DFT results

## hexagonal SrBaS2 (P63/mmc, hexagonal)
r2SCAN+rVV10 results
energy offset between the first and second valence bands: 0.34 eV